BiLiO3 (Pccn, No. 56) by r2SCAN => gap slope with pressure 53.6 meV/GPa, computed gap slope with log volume -5.18 eV, computed least direct gap slope with log volume -5.18 eV, hydrostatic bulk modulus 96.7 GPa
Y2FeCrO6 (P21/c) by r2SCAN+U => gap slope with pressure -3.5 meV/GPa, computed gap slope with log volume 0.70 eV, computed least direct gap slope with log volume 1.46 eV, log moment slope with log volume 0.20, hydrostatic bulk modulus 199 GPa